Computed values

We ran r2SCAN meta-GGA on BiAgO2 (space group P2_1/m, #11) and found that its computed direct band gap is 2.246 eV. When Cd2SnO4 (space group C2/m) is calculated with GGA-PBEsol, the K0 is 81 GPa.